DFT results

When Ca4SnP (No. 123) is calculated with DFT-HSE06, the theoretical bandgap is 0.00 eV.
When a wolframite nickel tungstate(110) slab (d_slab = 7.1 Å) is calculated with DFT-r2SCAN (remark: not the ground state), the highest spin moment of any atom is 1.652 μB.
We ran MS2 on Ca2AgGaSe4 (I-42m) and found that its theoretical bandgap is 1.59 eV.
We ran DFT-PBEsol on a Zr2MnCu(110) slab (No. 123) (d_slab = 9.0 Å) and found that its surface energy is 1.89 J/m2.